Computed values

formula, case, method, remark, shortest pseudocubic lattice parameter [Å], intermediate pseudocubic lattice parameter [Å], "max(apc, bpc, cpc) [Å]"
"tetragonal P42/nmc phase of ZrO2 with Sr on 3.12% of the cation sublattice, 1.56% of O sites vacant for charge compensation and a further 3.12% vacant without compensation", "σ = 0, single SQS configuration, Zr31SrO61", r2SCAN, "not checked against measurements; the tetragonal cell is distorted, and is tetragonal only on average; the atoms moved further after the cell was relaxed, which leaves some stress", 5.109, 5.115, 5.208